First-principles data

HSEsol gives Fe$_{2}$NiPd (100) (I4/mmm, no. 139) (t$_{film}$ = 9.0 Å) (remark: doubtful: it includes the strain energy of another functional's geometry) a surface energy of 2.11 J/m2.
r²SCAN+SOC predicts that the (100) surface of Cd4HgSeTe4 (Imm2) (9.1 Å film) (remark: doubtful: it includes the strain energy of another functional's geometry) has a surface energy of 0.24 J/m2.
r2SCAN meta-GGA predicts that the (100) surface of Li2SrSnSe4 (I-42m) (7.0 Å film) has a surface energy of 0.34 J/m2.
MACE-MPA-0 (machine-learned potential) predicts that MgSn$_{5}$ (10-10) (P-62m, no. 189) (t$_{film}$ = 9.8 Å) has a surface energy of 0.30 J/m2.